First-principles data

Crystal & Space group & Theory & Result \\
\hline
intermetallic Ir3Cu & P4/mmm & DFT-HSE06 & c13 216.1 GPa; c33 361.7 GPa; c44 187.1 GPa; isotropic Poisson ratio (VRH) 0.263; polycrystalline P-wave velocity 5.138 km/s; S-wave velocity of the polycrystalline material 2.915 km/s \\
Mg3SeTe2 & I-4m2 & PET-MAD-S 1.6+D3(BJ) (machine-learned potential) & enthalpy of formation -1.18 eV per atom \\